| Crystal | Symmetry | Case | Functional | Near-Fermi-level density of states (DOS, window half-width ≈ 0.4 eV) [states/eV per atom] |
|---|---|---|---|---|
| In5Ag2Ca | Immm | Cu incorporated on the Ag sublattice, 1 out of 6 | DFT (r2SCAN) | 0.294 |